Q: What does r²SCAN+rVV10 give for Sr20Ag17Au16 in Cm, monoclinic?
A: The formation energy is -0.49 eV per atom.

Task: estimate the r²SCAN+rVV10 result for VSbO5 in P212121, orthorhombic.
Answer: formation energy -2.01 eV per atom

Task: estimate the DFT-r2SCAN result for SrSnTe2 in Pmn21, orthorhombic.
Answer: formation energy -1.12 eV per atom

Q: What does r²SCAN+rVV10 give for KSi25P5 in Imm2?
A: The formation energy is -0.05 eV per atom.

Q: What does DFT-r2SCAN give for AgScSnSe4 in Imma, orthorhombic?
A: The formation energy is -0.91 eV per atom.

Task: estimate the DFT-r2SCAN result for scheelite-type gadolinium arsenate.
Answer: formation energy -2.57 eV per atom

Task: estimate the DFT-r2SCAN result for TlHfF7 in P21, monoclinic.
Answer: formation energy -3.13 eV per atom

In experiments on Cd (α), the formation enthalpy is -0.14 kcal/mol.
Task: estimate the DFT-r2SCAN result for hcp Cd in P63/mmc.
Answer: formation energy 0.00 eV per atom

Task: estimate the r²SCAN+U result for BeV2O6 in P43212.
Answer: formation energy -2.44 eV per atom

Task: estimate the DFT-r2SCAN result for YPtAlO5 in Pbam, orthorhombic.
Answer: formation energy -2.50 eV per atom

Q: What does DFT-r2SCAN give for MnCoAs in Pnma, orthorhombic?
A: The formation energy is -0.29 eV per atom.

Q: What does r²SCAN+rVV10 give for ZnGaSbTe in Pmm2, orthorhombic (no spin)?
A: The formation energy is -0.35 eV per atom.

Task: estimate the DFT-r2SCAN result for TaPt3 in Pmmn, orthorhombic.
Answer: formation energy -0.77 eV per atom

Experiment gives GaAs (F-43m) a formation enthalpy of -17 kcal/mol, or -0.369 eV/atom (298 K).
Q: What does DFT-r2SCAN give for gallium arsenide?
A: The formation energy is -0.45 eV per atom.

Q: What does DFT-r2SCAN give for Ti4Si6SeS in Amm2, orthorhombic?
A: The formation energy is -0.76 eV per atom.

Q: What does DFT-r2SCAN give for Ba4ZrW2O12 in R-3m, rhombohedral?
A: The formation energy is -3.07 eV per atom.

Task: estimate the DFT-r2SCAN result for antiperovskite Cr3AsN.
Answer: formation energy -0.37 eV per atom

When La6WO12 (phase not stated) is measured, the formation enthalpy is -6412 kJ/mol, or -3.4977 eV/atom.
Q: What does DFT-r2SCAN give for La6WO12 in R-3, rhombohedral?
A: The formation energy is -3.52 eV per atom.

When ZnSe (F-43m) is measured, the formation enthalpy is -163 kJ/mol (298 K).
Task: estimate the r²SCAN+rVV10 result for zinc selenide in Pnnm, orthorhombic.
Answer: formation energy -0.81 eV per atom

Task: estimate the r²SCAN+rVV10 result for ordered Mg0.5Zn0.5As in P21/c, monoclinic.
Answer: formation energy -0.38 eV per atom

Task: estimate the DFT-r2SCAN result for LiCu2Cd4Ga3Se10 in C2.
Answer: formation energy -0.70 eV per atom

Q: What does DFT-r2SCAN give for Co7NiSi16 in Fm-3m, cubic?
A: The formation energy is -0.41 eV per atom.

Task: estimate the r²SCAN+rVV10 result for Ti4V2O13 in C2/m.
Answer: formation energy -3.02 eV per atom

Task: estimate the DFT-r2SCAN result for NbAsO5 in P-1.
Answer: formation energy -2.02 eV per atom

Task: estimate the r²SCAN+rVV10 result for chalcopyrite copper aluminum ditelluride.
Answer: formation energy -0.40 eV per atom

Q: What does r²SCAN+rVV10 give for Sn3GeSe4 in Pm?
A: The formation energy is -0.41 eV per atom.

Task: estimate the DFT-r2SCAN result for Si37C35 in P3m1, trigonal.
Answer: formation energy -0.23 eV per atom

Task: estimate the r²SCAN+U+rVV10 result for Cu2Ti5O12 in P21/c, monoclinic.
Answer: formation energy -2.73 eV per atom

Q: What does DFT-r2SCAN give for Gd2Y3Sc27O48 in R-3, rhombohedral?
A: The formation energy is -3.83 eV per atom.

Q: What does r²SCAN+rVV10 give for Mg9Zn2O10(OH)F in P2/m, monoclinic?
A: The formation energy is -2.74 eV per atom.

Task: estimate the DFT-r2SCAN result for K4Mg25 in I-43m, cubic.
Answer: formation energy 0.16 eV per atom

Q: What does DFT-r2SCAN give for Co8Ga7Ge5 in P3m1, trigonal?
A: The formation energy is -0.13 eV per atom.